crystal	system	functional	remark	isotropic hyperfine parameter a(⁶⁹Ga) [MHz]	⁶⁹Ga anisotropic hyperfine parameter b (A∥ = a + 2b) [MHz]
GaN	Cd dopant on a Ga site, charge 0, spin 1/2, about Cs symmetry, nucleus: Ga with 4 N at 1.93 to 1.94 Å, 1.94 Å from the atom with the most spin, mean of 2 alike	hybrid DFT (HSE06)	the isotropic part lacks core polarization	-94.3	1.49